Simulation summary

According to HSE06 + one-dimensional multiphonon theory, a vacant C site adjacent to a vanadium substitutional on Si in 4H-carborundum (P6_3mc) (C(h) and Si(h) sites, M = 2 μB (q = +1) and 1 μB (q = 0)) (remark: the spin is unsure; the carrier changes its orbital on the way; such values missed their lab check badly, and real capture can be far faster) has a hole-capture cross section of the 0 charge state at 300 K, direct multiphonon process of 6.7e-19 cm², a hole-capture cross section of the 0 charge state at 150 K, direct multiphonon process of 2.8e-19 cm², a hole-capture cross section of the 0 charge state at 450 K, direct multiphonon process of 1.9e-18 cm², a direct multiphonon rate coefficient for hole capture at T = 300 K into the defect with initial charge q = 0 of 6.1e-12 cm³/s and an apparent activation energy Eσ for hole capture at charge 0, from the cross-section near 300 K of 0.06 eV.